amorphous indium-zinc oxide (5:1 In:Zn), In atom (bonded to 5 O and 1 H; to 5 O without the defect; 1.82 Å from the defect) at an O vacancy holding one H (charge -1; as H on metal; the missing O was bonded to 3 In; nearest metals In at 1.8 Å, In at 2.1 Å, In at 2.4 Å, In at 3.4 Å and In at 3.6 Å) | HSE06 on r2SCAN geometries (remark: such values missed their lab check, which had only other elements; a learned potential made the glass; it may ionize in a larger cell; metals trap two of the electrons, and in HSE06 such forms are almost never as stable as charge +1) | ¹¹⁵In C_Q: -134 MHz
amorphous indium-gallium oxide (2:1 In:Ga), In atom (bonded to 5 O; 3.11 Å from the defect) at interstitial H (charge -1; as a hydroxyl; nearest metals In at 2.8 Å, In at 2.9 Å, Ga at 2.9 Å, In at 3.0 Å and In at 3.1 Å) | HSE06 on r2SCAN geometries (remark: such values missed their lab check, which had only other elements; a learned potential made the glass; metals trap two of the electrons, and in HSE06 such forms are almost never as stable as charge +1; includes a lasting rearrangement of the glass) | ¹¹⁵In C_Q: 348 MHz
amorphous indium-zinc oxide (2:1 In:Zn), In atom (with a share of the trapped electrons; neighbours O at 2.15, 2.17, 2.19 and 2.33 Å; nearest metal In at 2.78 Å; 1.99 Å from the defect) at an O vacancy holding one H (charge -1; as H on metal; the missing O was bonded to 2 In and 1 Zn; nearest metals In at 1.4 Å, In at 2.0 Å, Zn at 3.1 Å, Zn at 3.2 Å and In at 3.7 Å) | LAK on r2SCAN geometries (remark: such values missed their lab check, which had only other elements; a learned potential made the glass; metals trap two of the electrons, and in HSE06 such forms are almost never as stable as charge +1; includes a lasting rearrangement of the glass) | ¹¹⁵In C_Q: -317 MHz | EFG asymmetry parameter η: 0.47